PBEsol run on Zn2HgCdS4 in P3m1, no. 156, (10-10) in-plane biaxial strain of +2%, no out-of-plane cell relaxation finished: calculated band gap = 0.57 eV
PBE run on HfAg4Se2S2 in P-42_1m, no. 113 finished: calculated band gap = 1.02 eV
revPBE run on Zn4MgO8 in F-43m, no. 216, keeping the MgMn4O8 lattice finished: calculated band gap = 0.00 eV
r2SCAN run on TaScC2 in R-3m, no. 166, (0001) in-plane biaxial strain of +0.8% finished: calculated band gap = 0.00 eV
GLLB-SC run on NbCu3Se2S2 in Cmm2, no. 35, (001) in-plane biaxial strain of +0.5% finished: calculated band gap = 2.43 eV
PBE run on Al4AgNi3 in Cmmm, no. 65, (001) in-plane biaxial strain of +1.5% finished: calculated band gap = 0.00 eV
optB86b-vdW run on NbLiS3 in C2/m, no. 12, under 16 GPa finished: calculated band gap = 0.00 eV
PBEsol run on AlGaIn2Se6 in P-6m2, no. 187, under 1 GPa finished: calculated band gap = 0.00 eV
PBE+D4 run on Cd3ZnTe2Se2 in Pm, -1.5% biaxial strain in the (001) plane finished: calculated band gap = 0.37 eV
PBE+D3(BJ) run on LaLuO3 in P3m1, +1.6% uniaxial strain along [0001] finished: calculated band gap = 4.06 eV; vs measured: unstrained LaLuO3 (perovskite, Pnma): optical gap = 5.6 eV
HSE06@PBE run on alpha-cristobalite silica in P4_12_12, no. 92, -1% strain applied along the [001] axis finished: calculated band gap = 7.42 eV; vs measured: unstrained SiO2 (amorphous, fused silica): band gap = 9.0 eV (298 K)
r2SCAN run on HgCdS2 in P3m1, no. 156, keeping the CdHgSe2 lattice finished: calculated band gap = 0.32 eV
HSE06+D3(BJ) run on PbSnI6, sheet finished: calculated band gap = 1.61 eV
vdW-DF run on LiCl in Pm-3m finished: calculated band gap = 4.46 eV; vs measured: LiCl (rock-salt, Fm-3m): band gap = 9.5 eV (approximate)
r2SCAN+rVV10 run on CuSrOSe in Cmcm, no. 63 finished: calculated band gap = 0.00 eV
HSE06 run on Pb2HfSnO6 in I4mm, on the lattice of Pb2HfTiO6 finished: calculated band gap = 3.57 eV
PBE run on Cs3Cl2Br in Immm, no. 71, -1.2% strain applied along the [100] axis finished: calculated band gap = 4.47 eV
r2SCAN run on gallium(III) sulfide in R-3c, no. 167 finished: calculated band gap = 0.75 eV; vs measured: Ga2S3 (Cc): band gap = 3.4 eV
LDA run on GaBNAs in P-6m2, no. 187, keeping the GaBNP lattice finished: calculated band gap = 0.48 eV
r2SCAN+rVV10 run on Sn2S3Se in P3m1, no. 156 finished: calculated band gap = 1.07 eV
HSE06 run on BiSb2Se3 in P3m1, on the lattice of BiSb2Te3 finished: calculated band gap = 0.00 eV
PBEsol run on Co2Rh3Ru in C2/m, no. 12, (001) in-plane biaxial strain of +1.2% finished: calculated band gap = 0.00 eV
GW (G0W0 from PBE) run on rock-salt silver chloride finished: calculated band gap = 2.41 eV; vs measured: band gap = 3.25 eV (indirect)
GLLB-SC run on Zn5PbSe6 in P3m1, no. 156 finished: calculated band gap = 1.75 eV
LDA+U run on ZnMgO2 in R-3m, no. 166 finished: calculated band gap = 2.80 eV; vs measured: Mg0.5Zn0.5O (alloy): band gap = 4.5 eV (film, metastable solid solution)
PBE run on cubic germanium telluride in Fm-3m, no. 225 finished: calculated band gap = 0.35 eV; vs measured: GeTe (R3m): optical gap = 0.8 eV (crystalline, approximate absorption edge, probably Burstein-shifted above the true gap)
HSE06@PBE run on AlGa3Sb4 in Pmm2, no. 25 (remark: doubtful: the step to a band edge, which was taken from another method's bands, may not hold here) finished: calculated band gap = 0.91 eV
HSE06@PBE run on GeSi3 in C2/m, no. 12, under 1 GPa finished: calculated band gap = 1.05 eV
HSE06@PBE run on Mg3Cd4HgSe8 in Pm finished: calculated band gap = 1.78 eV
PBE run on V3RuO6 in R3m, no. 160 finished: calculated band gap = 0.00 eV
PBE run on NbMoN2 in P-6m2, at 10 GPa finished: calculated band gap = 0.00 eV
WC run on Ga2Zn in P4/mmm, no. 123 finished: calculated band gap = 0.00 eV